Calculated properties

trisilylamine (TSA) on the bare aluminum (111) surface, intact molecule, surface coverage 0.91 nm^-2 by r2SCAN+rVV10 -> shortest nonbonded distance from adsorbate H to surface Al 2.96 Å
amorphous HfO<sub>2</sub> bearing 6.7 OH groups per square nanometer, surface O atom (bonded to 3 Hf; 3.9 Å below the adsorbate-free surface's top heavy atom) beside intact adsorbed Ta(NMe2)5, coverage = 0.84/nm2 by r2SCAN on r2SCAN+rVV10 geometries (remark: one small patch, and a learned potential made the glass; a bond of the surface opens) -> Bader charge of O (ground state) -1.27 e, Bader charge of O (with the core hole, counting its charge) -0.78 e